Simulation summary

With HSE06 hybrid DFT, we obtain for Ag on Si's site in 3C-SiC in F-43m (3C polytype, charge -2, spin 1/2, about C3v symmetry, nucleus: Si with 4 C at 1.82 to 1.90 Å, 4.97 Å from the atom with the most spin, mean of 3 alike) a net spin within the atom's Voronoi cell of 0.013 electrons, a p-projected spin magnetization within the atom's PAW sphere of 0.001 electrons and a d-orbital spin population in the atom's PAW sphere of 0.005 electrons.
With PBEsol on HSE06 geometries, we obtain for Nb on Hf's site next to interstitial O in monoclinic HfO2 in P21/c (charge 0, spin 1/2, about C1 symmetry, nucleus: Hf with 7 O at 2.05 to 2.26 Å, 3.12 Å from the atom with the most spin) (remark: this charge is never the stable one) a net spin within the atom's Voronoi cell of -0.004 electrons.